DFT results

crystal  symmetry  system  experiment  method  remark  formation energy [eV/atom]
IrNi2Si4  R-3m, rhombohedral  -  -  HSE06 hybrid DFT  -  -0.47
MnIr2Al4  R-3m, rhombohedral  -  -  r2SCAN+rVV10  -  -0.85
wurtzstannite Cu2MnGeSe4  -  -  -  GGA-PBEsol  -  -0.24
Zr3TiTa2Ge4  Amm2  -  -  GGA-PBEsol  -  -0.75
calcium subnitride  R-3m, rhombohedral  -  -  optB88-vdW  doubtful: it includes the strain energy of another functional's geometry  -0.99
CsKNa2Mg4P4  I4mm, tetragonal  -  -  GGA-PBEsol  -  -0.60
CoAu2AgIn2  R3m, rhombohedral  -  -  PET-OMat-S (machine-learned potential)  -  0.11
Zr3PdNi3P4  Pm, monoclinic  -  -  r2SCAN meta-GGA  -  -1.06
Pb5Se2I6  C2/m  -  -  r2SCAN+rVV10  -  -0.88
C22H2F10O2S3  P-1, triclinic  -  -  SevenNet-l3i5+D3(BJ) (machine-learned potential)  -  -0.50
calcium metaniobate  C2/m, monoclinic  -  CaNb2O6 (Pbcn): formation enthalpy -2675.2 kJ/mol (298 K)  DFT-LDA  doubtful: it includes the strain energy of another functional's geometry  -3.20
Pd3Se2  R32, rhombohedral  -  -  rev-vdW-DF2  -  -0.21
LiNaPb2Cl6  R3, rhombohedral  R3-type order, 38% pairs of dissimilar atoms  -  HSE06 hybrid DFT  -  -1.47
InSnSb  Cm, monoclinic  -  -  DFT-LDA  doubtful: it includes the strain energy of another functional's geometry  -0.01
La3CuPbS7  P63  -  -  HSE06 hybrid DFT  -  -1.63
ZrW2AlC4  C2/m, monoclinic  -  -  LAK  doubtful: it includes the strain energy of another functional's geometry  -0.10
La2Co2Si  R-3m, rhombohedral  -  -  GGA-PBEsol  -  -0.43
SrAu3Ge  P4/nmm  -  -  PBEsol+D3(BJ)  doubtful: it includes the strain energy of another functional's geometry  -0.47
Ti3RuCoCu  I4/mmm  I4/mmm order with 100% unlike pairs  -  MACE-MPA-0 (machine-learned potential)  -  -0.39
PbMg2S3  P3m1, trigonal  -  -  RPA@r2SCAN  -  -1.29
Cs2Sr2PAs  P4mm, tetragonal  -  -  r2SCAN meta-GGA  -  -0.96
Y2ScHf3Ir6  Immm, orthorhombic  -  -  MACE-MPA-0 (machine-learned potential)  doubtful: it relaxed to a cell whose proportions differ from the given one's by over 8%  -0.86
GaSCl  P3m1, trigonal  -  -  r2SCAN+D3(BJ)  -  -1.11
YRu4Si6  I-42m, tetragonal  -  -  vdW-DF-cx  doubtful: it includes the strain energy of another functional's geometry  -0.56
Sr3SnH2  Cmcm  -  -  r2SCAN+rVV10  -  -0.73
Au4Si  I-42m, tetragonal  -  -  GGA-PBEsol  -  -0.05
Hg3SnS4  Pm-3m, cubic  -  -  PET-MAD-S 1.6 (machine-learned potential)  -  -0.20
Zr8In4Zn3Ga  I4/mmm, tetragonal  -  -  vdW-DF2  doubtful: it includes the strain energy of another functional's geometry  -0.19
CaPtS3  P6_3/mmc, hexagonal  -  -  GGA-PBEsol  -  -0.80
Sr3Rh7Cu2  R-3m  -  -  optB88-vdW  doubtful: it includes the strain energy of another functional's geometry  -0.17
BaSrTl4O4  P2/m, monoclinic  -  -  r2SCAN+rVV10  -  -1.60
Pb3ZnS2Se2  R3m, rhombohedral  -  -  GGA-PBEsol  -  -0.48